## Os(0001)–YOF(0001) interface
r2SCAN+rVV10 results
interface spacing: 2.29 Å

## Ga(010)–diamond-type C(001) interface
r2SCAN+rVV10 results
interface spacing: 1.76 Å

## Cu(111)–Sr2TiO4(001) interface
r2SCAN+rVV10 results
interface spacing: 2.58 Å

## Ir(111)–B-terminated AlB2(0001) interface
r2SCAN+rVV10 results
interface spacing: 1.90 Å

## TiN(001)–La2SiO5(−101) interface
r2SCAN+rVV10 results
interface spacing: 2.04 Å

## Cu(111)–C49-type TiSi2(001) interface
r2SCAN+rVV10 results
interface spacing: 1.95 Å

## Mo(110) on MgAl2O4(001) (spinel structure)
r2SCAN+rVV10 results
interface spacing: 2.32 Å

## Al(001)–AlN(10−10) interface
r2SCAN+rVV10 results
interface spacing: 2.07 Å

## Cr(110)–HfSiO4(101) interface
r2SCAN+rVV10 results
interface spacing: 2.00 Å

## CuAu(101) on ScN(001) (rock salt structure)
r2SCAN+rVV10 results
interface spacing: 2.43 Å

## Ag(001)–Pb-terminated PbTiO3(100) interface
r2SCAN+rVV10 results
interface spacing: 2.70 Å

## Mg(0001)–Nb2O5(111) interface
r2SCAN+rVV10 results
interface spacing: 1.04 Å